{"compound": "the reaction cyclo[CCHCHCHCHCH]* → cyclo[CCCHCHCHCH]* + H* on Ru(10-15)", "method": "RPBE//rev-vdW-DF2", "ETS − EIS, with the adsorbed reactant as initial state [eV]": 0.81}
{"compound": "dissociation of adsorbed CHCHCCHO into adsorbed CHCHCCH and O on Cu(111)", "method": "r2SCAN+rVV10//rev-vdW-DF2", "remark": "the same calculation in rev-vdW-DF2 missed its lab check", "ETS − EIS, with the adsorbed reactant as initial state [eV]": 2.00}
{"compound": "the reaction Al(hfac)Cl2* → Al(hfac)Cl* + Cl* on Al-terminated θ-CuAl2(001)", "system": "hfac: hexafluoroacetylacetonate", "method": "optB88-vdW//rev-vdW-DF2", "remark": "the same calculation in rev-vdW-DF2 missed its lab check", "ETS − EIS, with the adsorbed reactant as initial state [eV]": 0.42, "transition-state level on the energy profile, with the gas-phase reactant as zero [eV]": -2.45}
{"compound": "scission of surface-bound Mo(CH3)Br3 into surface-bound MoBr3 and CH3 on Mo(110)", "method": "optB88-vdW//rev-vdW-DF2", "remark": "the same calculation in rev-vdW-DF2 missed its lab check; the path may rise further; only an estimate, as no saddle converged; a reactant or product has no intact minimum; further bonds break past the saddle", "ETS − EIS, with the adsorbed reactant as initial state [eV]": 0.06}
{"compound": "dissociation step *CCCHCC → *CHCC + *C2 on the (110) facet of NiAl terminated by both Al and Ni", "method": "RPBE//rev-vdW-DF2", "ETS − EIS, with the adsorbed reactant as initial state [eV]": 1.73}
{"compound": "the reaction SiBrI2* → SiBrI* + I* on Si-terminated TaSi2(10-12)", "method": "r2SCAN+rVV10//rev-vdW-DF2", "remark": "the same calculation in rev-vdW-DF2 missed its lab check", "ETS − EIS, with the adsorbed reactant as initial state [eV]": 0.07}
{"compound": "reaction Ir(CO)* → Ir* + CO* on Ir(111) precovered with 5.8 CO per nm²", "system": "surface cell area 1.03 nm²", "method": "optB88-vdW//rev-vdW-DF2", "remark": "the same calculation in rev-vdW-DF2 missed its lab check on clean surfaces' barriers", "ETS − EIS, with the adsorbed reactant as initial state [eV]": 0.87, "TS energy shift, covered minus clean surface, gas-referenced [eV]": 0.54}
{"compound": "the reaction Al(acac)I2* → AlI2* + acac* on Al/Sc-terminated Al3Sc(111)", "system": "acac: acetylacetonate", "method": "RPBE//rev-vdW-DF2", "ETS − EIS, with the adsorbed reactant as initial state [eV]": 0.51, "transition-state level on the energy profile, with the gas-phase reactant as zero [eV]": 0.45}